Computed values

Pt3Zn2(10-11) surface in R-3m, rhombohedral, 4.8 Å thick film / SevenNet-l3i5 (machine-learned potential) / surface energy: 1.6 J/m2
TiAu2(101) surface in I4/mmm, tetragonal, 6.3 Å thick film / r2SCAN+D3(BJ)-ATM / surface energy: 2.1 J/m2
CaGa4(010) surface in C2/m, monoclinic, 12.1 Å thick film / PET-OMat-S (machine-learned potential) (remark: doubtful) / surface energy: 0.8 J/m2
FrScSe2(11-20) surface in P63/mmc, hexagonal, 4.0 Å thick film / PET-MAD-S 1.6 (machine-learned potential) / surface energy: 0.2 J/m2
MgSc3Ni2(101) surface in P4/mmm, tetragonal, 9.1 Å thick film / SevenNet-l3i5 (machine-learned potential) / surface energy: 1.2 J/m2
CdCo2F6 in P-31m, (11-20) surface, 10.3 Å film / DFT (PBEsol) / surface energy: 0.5 J/m2
TaNbO5 in P21/m, (010) surface, 5.7 Å film / SevenNet-l3i5 (machine-learned potential) / surface energy: 0.7 J/m2
Mo2Ru4CuAl(11-20) surface in R-3m, rhombohedral, 6.4 Å thick film / r2SCAN+D3(BJ)+SOC (remark: doubtful: it includes the strain energy of another functional's geometry) / surface energy: 3.2 J/m2
YSc2S3(11-20) surface in P-3m1, trigonal, 7.4 Å thick film / DFT (PBEsol) / surface energy: 1.1 J/m2
InSn3(0001) surface in P63/mmc, hexagonal, 8.2 Å thick film / PET-OMAD-S (machine-learned potential) / surface energy: 0.4 J/m2
Cr8N(100) surface in P42/mnm, tetragonal, 12.4 Å thick film / DFT (LDA) (remark: doubtful: it includes the strain energy of another functional's geometry) / surface energy: 3.5 J/m2
CrRuIrGa(110) surface in F-43m, cubic, 8.4 Å thick film / DFT (PBEsol) (remark: not the ground state) / surface energy: 2.5 J/m2
PbTe2 in Pnnm, (001) surface, 11.8 Å film / hybrid DFT (HSE06) (remark: doubtful: it includes the strain energy of another functional's geometry) / surface energy: 0.2 J/m2
Cs2NiH4 in I4/mmm, (100) surface, 9.1 Å film / hybrid DFT (HSE06) / surface energy: 0.2 J/m2
Hf2S3 in C2/m, (010) surface, 21.2 Å film / DFT (r2SCAN) / surface energy: 0.8 J/m2
RhIn2 in Fm-3m, (110) surface, 11.1 Å film / mBEEF (remark: doubtful: it includes the strain energy of another functional's geometry) / surface energy: 0.9 J/m2